Compound, Symmetry, Case, Method, Remark, Highest phonon wavenumber at q = 0 (without LO–TO splitting) [cm-1]
orthorhombic Zr3WC4, Amm2, -, PET-OMAD-S (machine-learned potential), without LO-TO splitting, 744
orthorhombic Zn4MgS3Te2, Imm2, +1% uniaxial deformation along [100], PBEsol, without LO-TO splitting, 347